Simulation summary

adsorbate-free Ru(0001), C atom (in C2H5Zn; bonded to 3 H and C) of the adsorbed product of the step ZnEt2 → ZnEt* + Et*, adsorbed at an areal density of 0.99/nm²; r2SCAN ΔSCF on r2SCAN+rVV10 geometries (remark: not checked against measurements; the product may have lower forms; a charge-transfer final state, so the main line may lie higher); core-level C 1s binding-energy shift (relative to C bonded to 3 H and C in gaseous ZnEt2, after adding the adsorbate-free surface's work function) -1.21 eV; final-state (screening) part of the C 1s shift (relative to C bonded to 3 H and C in gaseous ZnEt2, after adding the adsorbate-free surface's work function) -1.74 eV
zinc-blende GaAs (F-43m), interstitial P, charge +1; r2SCAN; distance from P to Ga (the nearest Ga) 2.24 Å; stretching force constant between P and Ga (the nearest Ga) 12.2 eV/Å²; distance from P to As (the 2 nearest As) 2.32 Å; stretching force constant between P and As (the 2 nearest As) 7.5 eV/Å²; distance from P to Ga (the 2nd to 3rd nearest Ga) 3.01 Å; stretching force constant between P and Ga (the 2nd to 3rd nearest Ga) 1.0 eV/Å²
clean Si(100)-p(2×2) surface with asymmetric dimers, surface Si atom (bonded to 3 Si, and to N of the adsorbate; 0.4 Å below the adsorbate-free surface's top heavy atom) beside reacted SiH(NMe2)3 (split into C4H13N2Si (on Si) and C2H6N (on Si)), adsorbed at an areal density of 0.85/nm²; r2SCAN ΔSCF on r2SCAN+rVV10 geometries (remark: its lab check passed, but had no case like this; other products may be lower); core-level Si 2p3/2 binding energy (from the vacuum level of the adsorbate-free surface, calibrated to one measured line) 105.01 eV; core-level Si 2p3/2 binding-energy shift (relative to the substrate's own line) 0.77 eV; initial-state part of the Si 2p3/2 shift (relative to the substrate's own line) 0.65 eV; final-state (screening) part of the Si 2p3/2 shift (relative to the substrate's own line) 0.12 eV
Ta(OH)4⁻(g) → Ta(OH)3(g) + OH⁻(g); ωB97M-V//ωB97X-D3(BJ) (remark: not checked against measurements); dissociation energy at 0 K 3.42 eV
lanthanum replacing zirconium paired with a vacancy of oxygen at the 180-degree domain wall on (100) in polar orthorhombic (Pca21) ZrO2, tetragonal mode preserved across the wall, polar layers in registry, charge state +1, defect pair at (0, 0, 0) and (0.25, -0.25, 0.25) in the nonpolar parent cell, 3-fold coordinated O site, one pair per 51 Å² of wall, wall motion with O remaining inside its cation tetrahedron; r2SCAN+rVV10 (remark: not checked against measurements; depends on the cell's width); barrier for the same area of wall without the defect 0.171 eV
gas-phase reaction ZnMe(CH2tBu) → ZnMe + CH2tBu; a collision-limit estimate on CCSD(T)//PBE0-D3(BJ) (remark: not checked against measurements); log10 of an upper bound on the high-pressure rate constant in s⁻¹ (200 °C) -15.6; log10 of an upper bound on the high-pressure rate constant in s⁻¹ (300 °C) -9.5; log10 of an upper bound on the high-pressure rate constant in s⁻¹ (400 °C) -5.3
RuAl (Pm-3m), interstitial C, most stable site, C next to 2 Al and 4 Ru, C taken from diamond; r2SCAN+rVV10 on rescaled r2SCAN geometries (remark: not checked against measurements); solution energy (without zero-point energy) 1.20 eV
amorphous HfO2 film surface with an areal OH density of 6.7/nm², reaction O-H* + MoF6 → O-MoF5* + HF (with that O pulled off the surface), 1.19 nm² surface unit cell; r2SCAN+rVV10 (remark: this method missed its lab check on barriers; a higher saddle may lie on the way; a lower path may exist; one patch of a glass that a learned potential made; other bonds change too); transition-state energy (relative to the separated reactants) -1.55 eV
layered hexagonal Al0.67Sc0.33N doped with 4.17 cat% Lu, held flat, stress-free, Al30Sc16Lu2N48 SQS supercell, one configuration; r2SCAN+rVV10; mean Bader charge of Al 2.51 e; mean Bader charge of Sc 1.88 e; mean Bader charge of Lu 1.92 e; mean Bader charge of N -2.27 e
aqueous oxidation of the Ge-Ge bond of GeH2(GeH3)-GeH3 (a cluster model of germanium) by H2O2 with H3O⁺, concerted oxidation pathway, 3 extra explicit waters, 1 mol L⁻¹ pre-associated etchant; ωB97M-V/SMD//B3LYP-D4 (remark: this method missed its lab check; probably too high, as this functional overestimates saddles with a long O-O bond; ωB97M-V's barriers for Ge and SiGe are far above those from measured etch rates); gas-phase electronic part of the Gibbs energy barrier at 25 °C 42.1 kJ/mol; continuum solvation part of the Gibbs energy barrier at 25 °C 61.2 kJ/mol; zero-point part of the Gibbs energy barrier at 25 °C -4.0 kJ/mol; thermal enthalpy part of the Gibbs energy barrier at 25 °C 3.0 kJ/mol; entropic (-TΔS) part of the Gibbs energy barrier at 25 °C 45.9 kJ/mol
the reaction SiHBr2* → SiBr2* + H* on Si-terminated TiSi(210) (axes b < c < a); r2SCAN+rVV10//rev-vdW-DF2 (remark: the same calculation in rev-vdW-DF2 missed its lab check); activation barrier from the adsorbed reactant 0.54 eV
TiN(001)/monoclinic HfO2(010)/TiN(001) capacitor, Hf atom (bonded to 6 O at 1.98 to 2.40 Å and 1 N at 2.51 Å; 3.7 Å from the defect's centre; 2.7 Å into the monoclinic HfO2(010) from the electrode's outer plane) at Ti on Hf's site (3.3 Å into the monoclinic HfO2(010) from the electrode's outer plane) in a stack; r2SCAN ΔSCF (remark: atoms' shifts narrowly missed their lab check; one small model of the interface; the stack has a lower, rebuilt form; includes a wider rearrangement of the stack; without the defect, a final state screened by an electron from the metal, up to 1 eV under the poorly screened one; a final state screened by an electron from the metal, up to 1 eV under the poorly screened one; the frozen core made Hf's shifts 21% too large in test molecules); core-level Hf 4f binding-energy shift (relative to the same atom without the defect) 0.52 eV